NaSr2LaS4 (P2/m), neutral Na-on-La antisite, 32-atom cell; PBEsol+D3(BJ) (remark: doubtful: the moment doesn't fit the electron count, so bands are partly filled on this k-mesh); calculated width of the largest electronic gap close to E$_{F}$ 1.747 eV; calculated highest occupied to lowest unoccupied eigenvalue gap 0.000 eV